| formula | system | functional | remark | result |
|---|---|---|---|---|
| Pca2_1 HfO$_{2}$ (101) slab in vacuum (6 cation layers) | polar axis c, with 1 × (OH⁻ added on the positive face and H⁺ added on the negative face) per 36 Å² cell | one-shot HSE06 on r2SCAN+rVV10 orbitals and geometries | not checked against measurements; sensitive to the arrangement of H; the k-mesh can miss a band edge | surface ionization energy at the positive end of the polarization 6.97 eV; ionization energy of the negative polar surface 6.85 eV; EA of the positively polarized surface 1.53 eV; E$_{ea}$ (negatively polarised face) 1.41 eV; calculated E$_{gap}$ (counting any surface states) 5.44 eV |
| single N-for-Rh substitution in the uppermost atomic plane of Rh(100) | N relaxes off the site | RPBE on rescaled rev-vdW-DF2 geometries | the same calculation in rev-vdW-DF2 missed its lab check on pure metals | substitution energy of N for Rh (N referenced to gas-phase NH$_{3}$ minus 3/2 H$_{2}$, Rh to solid Rh) 1.23 eV; solute segregation energy (zero at the corresponding site 3.7 Å deep, negative where this site is more stable) -2.52 eV |